LiTaTe2 in P6_3/mmc was studied in WC, where its formation energy equals -0.6 eV/atom.

Within PBEsol+DMFT, NbCo2Al in Fm-3m (lattice parameters set to NbIr2Al values) is found to have a largest lasting moment of a d shell in the paramagnet of 0.797 μB, a largest instantaneous moment of a d shell of 1.737 μB and a mass enhancement of the quasiparticles of 2.766.

MnFeNi2 in Pmmm (+1.5% uniaxial strain along [001]) was studied in SevenNet-l3i5 (machine-learned potential) (remark: not the ground state), where its energy relative to the unstrained cell equals 0.585 meV/atom and its uniaxial stress, positive in tension equals 0.905 GPa.

Within EAM (force field), Ni3Ag2Cu2 in I4mm is found to have a shear modulus (Hill average) of 32.50 GPa, a Young's modulus (Hill average) of 88.90 GPa, an elastic constant C11 of 159.8 GPa, an elastic constant C12 of 65.96 GPa, an elastic constant C13 of 105.1 GPa and an elastic constant C33 of 138.6 GPa.

FeMn3Pt3 in P1 was studied in r2SCAN, where its calculated band gap equals 0.0 eV.

Within MS-PBEl, Hf2Sn3Te10 in C2/m (remark: doubtful: it includes the strain energy of another functional's geometry) is found to have a formation energy of -0.4 eV/atom.

Within rVV10, C6H6Ga2F2O4 in P-1 is found to have a formation energy of -0.8 eV/atom.

Measurements on SrHfO3 (orthorhombic perovskite, Pnma) find a density of 7.6 g/cm³. Within HSE06, SrHfO3 in Cmcm is found to have a lattice constant a of 5.923 Å, a lattice constant b of 12.34 Å, a lattice constant c of 5.720 Å, a density of 4.989 g/cm³, a mean distance to the nearest neighbour of 2.036 Å and a shortest distance from O to its first shell of neighbours of 1.858 Å.

Ca2LaPt2PdGe3 in Amm2 was studied in optPBE-vdW, where its density of states within about 0.2 eV of the Fermi level equals 0.553 states/eV per atom.

UPt2Sn in P63/mmc (+0.8% biaxial strain in the (0001) plane) was studied in BEEF-vdW (remark: doubtful), where its volume equals 23 Å³/atom.

Within PBEsol, CaTeO4 in I4_1/a is found to have a shear modulus (Hill average) of 31.43 GPa, a Young's modulus (Hill average) of 83.92 GPa, an elastic constant C11 of 158.0 GPa, an elastic constant C12 of 78.62 GPa and an elastic constant C13 of 43.50 GPa.

Within PBEsol, Ba2MnWO6 in I4/mmm (remark: not the ground state) is found to have a formation energy of -2.5 eV/atom.

Within r2SCAN+rVV10, P4Se3 in R-3m (remark: doubtful: two programs disagree under rev-vdW-DF2) is found to have a lattice constant c of 39.98 Å.

Within r2SCAN, NaGaAsH in P6_3mc is found to have a formation energy of -0.5 eV/atom.

Within PBEsol, Mg2BeCd3Te6 in P3m1 ((0001) biaxial strain, ε = -0.5%) is found to have a mean electron effective mass of 0.11 m_e.

Within LDA, UAs in P6_3/mmc (wurtzite-type initial configuration) is found to have a net magnetic moment of 1.3 μB/atom.